## zirconium(IV) oxide (ZrO2) (space group #137), (100)-oriented surface, d_slab = 16.3 Å
HSE06@PBE results
calculated smallest valence-to-conduction band gap at the same k-point: 5.485 eV
lab value: ZrO2 (tetragonal, P42/nmc): smallest direct gap 5.87 eV (film, nanostructure, 5 nm layers in Al2O3 nanolaminate, Al2O3 absorption subtracted, optical transmission and reflection)